Calculations on a neutral Cd vacancy (VCd) (next to 3 S and 1 Se) in trigonal Cd₃Hg₃S₄Se₂ (P3m1) (supercell size: 36 atoms) with DFT-LDA (remark: doubtful: the moment doesn't fit the electron count, so bands are partly filled on this k-mesh) yield a total magnetization of the cell of 0.633 Bohr magnetons and a highest spin moment of any atom of 0.118 Bohr magnetons. With DFT (PBEsol), we obtain for a neutral Ir vacancy (next to 10 Ir and 2 W) in WIr7 (Fm-3m) (32-atom cell, Ir-rich) (remark: doubtful) a ΔE_f of 2.7 eV. With DFT (PBEsol), we obtain for a film with its surfaces parallel to the (101̄0) planes of Sr₂CaAg₆ (t_film ≈ 7 Å, surface ∥ parent {11-20}_hex, Au replacing the outermost Ag) a mean NN distance of 2.855 Å, a thickness between the outermost atoms of 4.530 Å and a substituent–host NN distance in the slab of 2.662 Å. With rVV10, we obtain for a two-dimensional (2D) nanosheet of rhombohedral Hf₂TaSe₆ (R3̄) (layer count 4) an electron work function of 5.1 eV. Calculations on Cu substituting for Co (8-fold site) in Fe2Co3 (I4/mmm) (1 in 15) with HSE06 hybrid DFT yield a D(E) averaged from about 0.4 eV below to about 0.4 eV above E_F of 0.216 states/eV per atom, a DOS spin polarization near E_F of -5.23 %, a total magnetization of the cell of 56.55 Bohr magnetons and a highest spin moment of any atom of 3.218 Bohr magnetons. With DFT (PBEsol), we obtain for substitutional Mn on the Ni site (MnNi) (site 2 of 3) in trigonal IrCo₁₀Ni₃ (P3m1) (Mn doping level: 16.7%) a D(E) averaged from about 0.4 eV below to about 0.4 eV above E_F of 1.057 states/eV per atom, a DOS spin polarization near E_F of -43.02 %, a total magnetization of the cell of 34.65 Bohr magnetons and a highest spin moment of any atom of 1.761 Bohr magnetons. Calculations on Sn substituting for In in Hf3Rh2In3 (P31m) (1 in 18) with HSEsol yield a D(E) averaged from about 0.4 eV below to about 0.4 eV above E_F of 0.324 states/eV per atom. With DFT (PBEsol), we obtain for cubic InTe (Fm3̄m) a D(E) averaged from about 0.4 eV below to about 0.4 eV above E_F of 0.423 states/eV per atom. With r²SCAN+rVV10, we obtain for a two-dimensional (2D) nanosheet of orthorhombic Ge₂STe (Pmc2₁) (layer count 4) (remark: doubtful) an E_vac − E_VBM of 4.1 eV. With DFT (PBEsol), we obtain for BaPdSi3 (I4mm) a D(E) averaged from about 0.2 eV below to about 0.2 eV above E_F of 0.361 states/eV per atom. With DFT (PBEsol), we obtain for a neutral Hf-on-Ga antisite in HfCo2Ga (Fm-3m) (32-atom cell, from the pure elements) a ΔE_f of 1.0 eV. Calculations on a (112̄0)-oriented surface of hexagonal Zr₃NbC₂N₂ (P6̄m2) (slab thickness = 6.3 Å) with DFT (PBEsol) yield an electron work function of 3.6 eV. With DFT (PBEsol), we obtain for Al substituting for Si (site 1 of 4) in Ge2Si2C (Imm2) (1 in 20) (remark: doubtful: it relaxed to a cell whose proportions differ from the given one's by over 8%) a substitution energy E_sub of 0.5 eV. Calculations on triclinic YSe₂ (P1̄) with HSE06 hybrid DFT yield a compression modulus of 62 GPa. Calculations on a neutral N vacancy (VN) (site 1 of 3) in hexagonal Ta₃W₂N₅ (P6̄m2) (40-atom supercell, referenced to the pure elements) with PET-OMAD-S (machine-learned potential) yield a ΔE_f of 2.1 eV. With r2SCAN meta-GGA, we obtain for substitutional Zn on the Ga site (ZnGa) (site 1 of 5) in orthorhombic Ba₂CuGa₇ (C222) (1-in-21 replacement) a unit cell dimension a of 6.357 Å, a b-axis length of 6.360 Å, a unit-cell parameter c of 10.77 Å, an average distance from the impurity site to the 4 nearest atoms of 2.568 Å and a volume change per atom of 0.011 %. Calculations on tetragonal Cs₂AgBiI₄Br₂ (I4/mmm) with r2SCAN meta-GGA yield a hole eff. mass (directional harmonic avg.) of 0.350 m₀. Calculations on a (110) film of RbScO2 (about 10 Å thick (on the ordered crystal's own axes), with Cs for the outermost Rb) with HISS yield a calculated energy gap of 4.4 eV. Calculations on a (100)-oriented surface of monoclinic Mo₂Ge₃ (C2/m) (slab thickness = 11.1 Å) with MACE-MPA-0 (machine-learned potential) yield a surface energy per unit area of 1.2 J/m^2. With DFT (PBEsol), we obtain for a (112̄0)-oriented surface of hexagonal ScAgGa (P6₃/mmc) (slab thickness = 4.4 Å) a surface energy per unit area of 1.4 J/m^2. With N12-SX, we obtain for the (11-20) surface of InAl2NAs2 (P3m1) (7.7 Å film) a calculated minimum direct energy gap of 1.725 eV. Calculations on a (110)-oriented surface of tetragonal Fe₄GaAl₅ (P4/mmm) (slab thickness = 4.1 Å) with r2SCAN meta-GGA (remark: doubtful: it includes the strain energy of another functional's geometry) yield a surface energy per unit area of 1.2 J/m^2. Calculations on the (110) surface of Y2NiZn (Fm-3m) (7.3 Å film) with r2SCAN meta-GGA yield an electron work function of 3.4 eV. Calculations on monoclinic FePd₆Zn₅ (C2/m) with DFT (PBEsol) yield a net spin moment of 0.3 μB/atom.